Computed values

## (110) NaSi2N3 surface (Cmc2_1), 4.8 Å film
HSE06@PBE results
electron affinity: 1.17 eV

## W2Nb2Se3STe4 (P3m1)
optB88-vdW results
theoretical band gap: 0.00 eV

## Ti4VN5 (Immm), (001) surface, 22.2 Å film
PBEsol results
electron work function: 3.26 eV

## TiPtSe3Te (Pm)
optB88-vdW results
electronic density of states near the Fermi level (within about 0.2 eV): 0.175 states/eV per atom